Hf2Zr2Al3 (P6/mmm), Ta substituting for Zr, 1 in 12
functional: r²SCAN+SOC
electronic DOS in a window of about ±0.4 eV centered on the Fermi energy: 0.517 states/eV per atom

Pd₃Au₇ (C2/m), platinum substitutional on gold (Pt_Au) (site 3 of 4), 14.3% Pt doping
functional: AM05
electronic DOS in a window of about ±0.4 eV centered on the Fermi energy: 0.656 states/eV per atom

BaMg₂Ge₂ (I4/mmm), lithium substitutional on magnesium (Li_Mg), 1-in-10 replacement
functional: PBEsol
electronic DOS in a window of about ±0.4 eV centered on the Fermi energy: 0.323 states/eV per atom

Sc₂CuGa₂ (C2/m), neutral copper antisite on the scandium site (Cu_Sc) (10-fold site), calculated in a cell of 30 atoms
functional: HSE06
electronic DOS in a window of about ±0.4 eV centered on the Fermi energy: 0.397 states/eV per atom

NiTi (Pnma), molybdenum substitutional on titanium (Mo_Ti), 1-in-16 replacement
functional: r2SCAN
electronic DOS in a window of about ±0.4 eV centered on the Fermi energy: 0.887 states/eV per atom

BaAgAl₂ (C2/m)
functional: r2SCAN
electronic DOS in a window of about ±0.4 eV centered on the Fermi energy: 0.648 states/eV per atom

Ti₃VO₈ (Immm)
functional: PBEsol
electronic DOS in a window of about ±0.4 eV centered on the Fermi energy: 0.308 states/eV per atom
spin polarization near E_F: 79.08 %
maximum atom-resolved spin moment: 0.831 μ_B
mixing energy relative to VO₂ and TiO₂ in the Pnnm structure: 24.71 meV atom⁻¹

YRu₂CP (C2/c)
functional: rev-vdW-DF2
electronic DOS in a window of about ±0.4 eV centered on the Fermi energy: 0.363 states/eV per atom

FeCo7 (Fm-3m)
functional: r²SCAN+rVV10
electronic DOS in a window of about ±0.4 eV centered on the Fermi energy: 0.657 states/eV per atom
spin polarization near E_F: -63.08 %
maximum atom-resolved spin moment: 2.905 μ_B

IrPdCuGa (F-43m), neutral Pd vacancy, 32-atom cell
functional: AM05
electronic DOS in a window of about ±0.4 eV centered on the Fermi energy: 0.473 states/eV per atom

Ca2Ir2RuAu (C2/m)
functional: r2SCAN
electronic DOS in a window of about ±0.4 eV centered on the Fermi energy: 0.794 states/eV per atom
G_Hill: 57.43 GPa
Hill-averaged Young's modulus: 152.9 GPa
ν_H: 0.331
polycrystalline longitudinal elastic wave velocity v_l: 4.447 km s⁻¹
v_t (polycrystal): 2.235 km s⁻¹

Sr₂Bi₃ (Pnna), neutral interstitial oxygen (Oᵢ), calculated in a cell of 40 atoms
functional: LDA
electronic DOS in a window of about ±0.4 eV centered on the Fermi energy: 0.360 states/eV per atom

Y₄BiTe₃ (I4/mmm), neutral vacancy on the yttrium sublattice (V_Y) (next to 1 Bi and 5 Te), calculated in a cell of 40 atoms
functional: HSE06
electronic DOS in a window of about ±0.4 eV centered on the Fermi energy: 0.410 states/eV per atom

rock-salt GaTe (Fm-3m), Zn substituting for Ga, 1 in 27
functional: vdW-DF3-opt2
remark: doubtful
electronic DOS in a window of about ±0.4 eV centered on the Fermi energy: 0.443 states/eV per atom

Ta2NiAl3 (R-3m), In substituting for Al, 1 in 12
functional: HSE06
electronic DOS in a window of about ±0.4 eV centered on the Fermi energy: 0.389 states/eV per atom

Ba₇Bi₃O₂ (I4/mmm)
functional: PBEsol
electronic DOS in a window of about ±0.4 eV centered on the Fermi energy: 0.452 states/eV per atom